Ba₂Pt₄AgSb₃ (space group P-4m2), recoil-free γ-ray resonance absorption by antimony-121 | r2SCAN meta-GGA | ⟨δ⟩ relative to InSb: 1.14 mm/s
K₂ZnSi₄O₁₀ (space group P2₁2₁2₁) | r2SCAN meta-GGA | m*_DOS (electrons): 0.50 m0 | effective DOS Nc (T = 300 K): 9e+18 per cm³ | energy distance from the lowest conduction band to the next: 0.67 eV | hole mass: 21 m0 | density of states effective mass of holes: 17 m0 | valence band effective density of states Nv at 300 K: 1.7e+21 per cm³